Compound & Space group & Theory & Volume [Å³ per atom] \\
\hline
Ga$_{3}$P$_{2}$As & P3m1 & WC & 21 \\
IrAg$_{3}$ & Pnnm & PET-OMat-S (machine-learned potential) & 17 \\